We ran HSE06 on the As_F defect in tetragonal MgF2 (remark: this charge state isn't settled) and found that its distance from the As atom to its nearest neighbour, Mg (charge -2) is 2.35 Å and its displacement of the As atom from the lattice site (charge -2) is 1.17 Å.